InNi3 (Pm-3m) | optB86b-vdW | net magnetic moment: 0.2 μB/atom
Co4YNaO8 (F-43m), (001)-plane biaxial strain: -2% | DFT (r2SCAN) | computed smallest direct gap: 1.731 eV
CsMnOSe (P4/nmm), on the lattice of TlMnOSe | DFT (PBEsol) | density of states within about 0.2 eV of the Fermi level: 0.618 states/eV per atom | spin polarisation near the Fermi level: 79.66 % | largest spin moment on one atom: 3.434 μB
Al6CoLa (P4/mmm), fixed LaCoGa6 cell | PBEsol+DMFT | largest lasting moment of a d shell in the paramagnet: 0.160 μB | largest instantaneous moment of a d shell: 1.308 μB | mass enhancement of the quasiparticles: 1.148
PtTaSe4 (P2/m) | r2SCAN+D3(BJ) (remark: doubtful: the cell's symmetry or starting geometry may have kept it from a lower structure) | density of states within about 0.4 eV of the Fermi level: 0.474 states/eV per atom | energy relative to the P-3m1 order with 0% unlike pairs: 89.35 meV/atom
Cd6Zn4SeSTe8 (P1) | DFT (PBEsol) | computed smallest direct gap: 0.708 eV
TiS2O6 (P-3m1) | SevenNet-l3i5+D3(BJ) (machine-learned potential) | elastic constant C11: 142.8 GPa | elastic constant C12: 60.36 GPa | elastic constant C13: 3.06 GPa | elastic constant C33: 18.20 GPa | elastic constant C44: -5.11 GPa
Pt2MnZr (P4/mmm) | MS2 | density of states within about 0.2 eV of the Fermi level: 0.504 states/eV per atom | mean Fermi velocity: 4.151 10⁵ m/s | spin polarisation near the Fermi level: -91.46 % | largest spin moment on one atom: 3.115 μB
Mn2Al3Ga3 (C222) | hybrid DFT (HSE06) (remark: doubtful) | volume: 16 Å³/atom
RuTa5 (Cmmm) | DFT (PBEsol) | volume: 17 Å³/atom
Ag3Pt (Pm-3m) | SOGGA | density of states within about 0.2 eV of the Fermi level: 0.309 states/eV per atom | mean Fermi velocity: 7.948 10⁵ m/s | energy relative to the I4/mmm structure: -5.12 meV/atom
AlCu5NiRu (Pmm2) | DFT (PBEsol) | volume: 12 Å³/atom